Calculated properties

* InWO3 in Pm-3m, -1.5% uniaxial strain along [001]: PET-OMat-S (machine-learned potential) strain-induced change in total energy 2.101 meV atom⁻¹, axial stress under uniaxial loading (tensile positive) -3.360 GPa
* ordered In0.5Ga0.5P in No. 31, -0.75% isotropic strain within the (001) plane: r²SCAN strain-induced change in total energy 0.949 meV atom⁻¹, mean in-plane normal stress in the tension-positive convention -0.900 GPa
* SrPbTi2O6 in No. 123, +1% biaxial strain in (001), no Poisson relaxation: r²SCAN strain-induced change in total energy 2.946 meV atom⁻¹, mean in-plane normal stress in the tension-positive convention 4.269 GPa
* ordered Si0.5Sn0.5 in No. 156, +1.5% isotropic strain within the (0001) plane: GFN1-xTB (tight binding) strain-induced change in total energy 2.619 meV atom⁻¹, mean in-plane normal stress in the tension-positive convention 1.121 GPa
* LiBGeO4 in No. 82, +2.4% isotropic strain within the (001) plane: GGA-PBEsol strain-induced change in total energy 4.635 meV atom⁻¹, mean in-plane normal stress in the tension-positive convention 3.090 GPa
* Ag2CuAl in No. 156, uniaxial [11-20] strain of +1.6%: EAM (force field) strain-induced change in total energy 1.177 meV atom⁻¹, axial stress under uniaxial loading (tensile positive) 1.438 GPa
* Ga5AlAs6 in No. 156, uniaxial [1-100] strain of +0.8%: GFN1-xTB (tight binding) strain-induced change in total energy 0.313 meV atom⁻¹, axial stress under uniaxial loading (tensile positive) 0.575 GPa
* ordered Ta0.5Nb0.5P in No. 8, +1.6% isotropic strain within the (010) plane: PET-OMat-S (machine-learned potential) strain-induced change in total energy 7.692 meV atom⁻¹, mean in-plane normal stress in the tension-positive convention 4.676 GPa
* AgSbSe2 (silver antimony selenide) in No. 123, [110] axis strained by +1.5%, remaining dimensions unchanged: PET-OMat-S (machine-learned potential) strain-induced change in total energy 1.619 meV atom⁻¹, axial stress under uniaxial loading (tensile positive) 1.413 GPa
* ordered GaTe0.5Se0.5 in No. 187, uniaxial [11-20] strain of -1%: PET-OMAD-S+D3(BJ) (machine-learned potential) strain-induced change in total energy 0.607 meV atom⁻¹, axial stress under uniaxial loading (tensile positive) -0.767 GPa
* Nb4AsP3 in C2, -3% uniaxial strain along [010]: GGA-PBE strain-induced change in total energy 9.799 meV atom⁻¹, axial stress under uniaxial loading (tensile positive) -6.281 GPa
* Ta2WC3 in No. 12, [010] axis strained by +2.4%, remaining dimensions unchanged: PET-OMAD-S (machine-learned potential) strain-induced change in total energy 9.750 meV atom⁻¹, axial stress under uniaxial loading (tensile positive) 11.82 GPa
* 3C-silicon carbide in No. 216, +1% isotropic strain within the (001) plane: EDIP (force field) strain-induced change in total energy 2.758 meV atom⁻¹, mean in-plane normal stress in the tension-positive convention 4.184 GPa
* Ba2ZrTiO6 in Fm-3m, +0.5% biaxial strain in the (001) plane: SCAN strain-induced change in total energy 0.615 meV atom⁻¹, mean in-plane normal stress in the tension-positive convention 1.733 GPa
* titanium dioxide-II in No. 60, [001] axis strained by +1%, remaining dimensions unchanged: vdW-DF-C09 strain-induced change in total energy 1.172 meV atom⁻¹, axial stress under uniaxial loading (tensile positive) 3.667 GPa
* CrBiMoSb3 in No. 6, uniaxial [100] strain of -1.2%: MACE-MPA-0 (machine-learned potential) strain-induced change in total energy 0.821 meV atom⁻¹, axial stress under uniaxial loading (tensile positive) -0.893 GPa
* hexagonal close-packed zirconium, +3% biaxial strain in (10-10), no Poisson relaxation: PET-OMat-S (machine-learned potential) strain-induced change in total energy 25.75 meV atom⁻¹, mean in-plane normal stress in the tension-positive convention 5.642 GPa
* GeSi7 in R3m, -1.5% biaxial strain in the (0001) plane: LDA (remark: doubtful) strain-induced change in total energy 6.269 meV atom⁻¹
* KMgAs in No. 129, -1.5% isotropic strain within the (100) plane: PET-OMAD-S (machine-learned potential) strain-induced change in total energy 2.434 meV atom⁻¹, mean in-plane normal stress in the tension-positive convention -1.023 GPa
* Sn3SSe5 in P3m1, -2% biaxial strain in the (0001) plane: PBE+D3(BJ) strain-induced change in total energy 7.871 meV atom⁻¹, mean in-plane normal stress in the tension-positive convention -2.584 GPa
* SrTiO3 (strontium titanate) in No. 99, +1.6% biaxial strain in (001), no Poisson relaxation: GGA-PBEsol strain-induced change in total energy 8.000 meV atom⁻¹, mean in-plane normal stress in the tension-positive convention 6.514 GPa
* CrMoN2 in No. 156, -1.5% isotropic strain within the (0001) plane: PET-OMat-S (machine-learned potential) strain-induced change in total energy 8.300 meV atom⁻¹, mean in-plane normal stress in the tension-positive convention -10.06 GPa
* AgInAsCl in No. 24, -0.5% isotropic strain within the (001) plane: SevenNet-0+D3(BJ) (machine-learned potential) (remark: doubtful: it relaxed to a cell whose proportions differ from the given one's by over 8%) strain-induced change in total energy 0.208 meV atom⁻¹, mean in-plane normal stress in the tension-positive convention -0.241 GPa
* ordered PdSi0.25Ge0.75 in No. 107, uniaxial [100] strain of -2.4%: MACE-MPA-0 (machine-learned potential) strain-induced change in total energy 4.029 meV atom⁻¹, axial stress under uniaxial loading (tensile positive) -3.518 GPa